{"compound": "C2S2F4", "space_group": "Pbca", "system": "Ga on C's site", "method": "the study of a defect (r²SCAN+rVV10, against HSE06's band edges, with one trapped carrier's self-interaction removed)", "defect's formation energy in mid-gap, under the growth that favours it [eV]": 1.20, "defect's formation energy in mid-gap on its cheapest site, under the growth that favours it [eV]": 1.20}
{"compound": "3R beta-CuSCN", "space_group": "R3m", "system": "interstitial P", "method": "the study of a defect (r²SCAN, against HSE06's band edges)", "defect's formation energy in mid-gap, under the growth that favours it [eV]": 3.26, "interstitial's formation energy in mid-gap, from its element [eV]": 2.14}
{"compound": "Ag2S3", "space_group": "Fdd2", "system": "P on S's site", "method": "the study of a defect (r²SCAN+rVV10, against HSE06's band edges)", "defect's formation energy in mid-gap, under the growth that favours it [eV]": 1.00}
{"compound": "NiSi64", "space_group": "R-3m, No. 166", "system": "Cd atom occupying a Si lattice site (Cd(Si))", "method": "the study of a defect (r²SCAN, against HSE06's band edges)", "defect's formation energy in mid-gap, under the growth that favours it [eV]": 1.96}